Calculated properties

When gaseous YI3 (name: yttrium triiodide) is calculated with ωB97M-V//ωB97X-D3(BJ), the Y 4d weight in the excess-electron MO of the relaxed anion is 52 %, the Y 5s weight in the excess-electron MO of the relaxed anion is 32 %, the added-electron orbital character not attributable to occupied free-atom shells (geometry-optimized anion) is 15 % and the root-mean-square orbital radius r_rms of the excess electron (relaxed anion) is 2.0 Å.